Simulation summary

According to LAK on r²SCAN geometries, an O atom (bonded to 1 In and 2 Ga; 3.01 Å from the defect) at an O vacancy holding one H (charge +1; as H on metal; the missing O was bonded to 2 In and 2 Zn; nearest metals Zn at 1.7 Å, Zn at 2.0 Å, In at 2.1 Å, In at 3.0 Å and In at 3.5 Å) in amorphous InGaZnO4 (cooled at 270 K/ps) (remark: such values missed their lab check; a learned potential made the glass) has a nuclear quadrupole coupling constant C_Q of ¹⁷O of 4.15 MHz.